First-principles data

Q: What does ωB97M-V//r²SCAN+rVV10 with a CCSD(T) cluster correction give for the etch step (*Si)3SiH + H2O(g) + H2O(g) → (*Si)2SiH(OH) + *SiH + H2O(g) (H2O breaking the Si-Si back bond, with a second H2O as the proton's relay) on Si(111) with one H on each top Si atom (1.15 nm² cell) (remark: r2SCAN+rVV10 missed its lab check on barriers)?
A: The activation barrier (from the adsorbed state) is 2.67 eV, the transition-state energy (relative to the separated reactants) is 2.22 eV and the reverse barrier (from the adsorbed products) is 2.39 eV.

Task: estimate the ωB97M-V//r²SCAN+rVV10 result for the etch step (*NH)(*O)2SiF + HCl(g) → (*O)2SiClF···*NH2 (HCl adding across the Si-N back bond; NH in place of one of the site's O neighbours) on SiO₂(101) (α-cristobalite) with a surface hydroxyl density of 4.9 nm⁻² in the form of single silanols (1.63 nm² cell) (remark: r2SCAN+rVV10 missed its lab check on barriers).
Answer: activation barrier (from the adsorbed state) 0.75 eV, transition-state energy (relative to the separated reactants) 0.44 eV and reverse barrier 0.10 eV